Compound; System; Theory; Remark; Result
a-Si3N4 (NH2 areal density = 4.3 nm⁻², NH areal density = 4.3 nm⁻²); "etch step (*N)SiF3 + HF(g) + H2O(g) → *NH + H2O(g) + SiF4(g) (HF breaking the last Si-N back bond, with H2O as the proton's relay; once the site has reacted with 2 HF; the site also has a dative bond to *NH2), target Si starting with three Si–F bonds (1.61, 1.61, 1.63 Å) and two Si–N bonds (1.72, 2.15 Å), 1.72 Å bond severed, in-plane cell area 1.16 nm²"; HSE06-D3(BJ)//r2SCAN+rVV10 with a CCSD(T) cluster correction; "r2SCAN+rVV10 missed its lab check on barriers; a higher saddle may lie on the way; its edge-sharing tetrahedra may be unusually reactive; one patch of a glass that a learned potential made; one site of one small amorphous model; the surface is metastable, as it has a lower form"; activation barrier (from the adsorbed state) 1.76 eV
hydroxylated α-cristobalite SiO2(101) (single silanols, 4.9 OH/nm²); reaction O-H* + BF3 → O-BF2* + HF (first ligand exchange), 1.63 nm² surface cell; HSE06-D3(BJ)//r2SCAN+rVV10; r2SCAN+rVV10 missed its lab check on barriers; "activation barrier (from the adsorbed state) 0.69 eV; transition-state energy (relative to the separated reactants) 0.05 eV; reverse barrier (from the adsorbed products) 0.62 eV; overall barrier (largest rise from any state to a later one, desorption included) 0.69 eV"